With r²SCAN with semicore states, we obtain for an O atom (bonded to 1 In and 3 Zn at 1.94 to 2.12 Å) in amorphous In-Zn-O with In:Zn = 1:5 (defect-free, melt-quenched sample 2) (remark: such values missed their lab check; a learned potential made the glass) a quadrupole coupling C_Q of ¹⁷O of 1.91 MHz.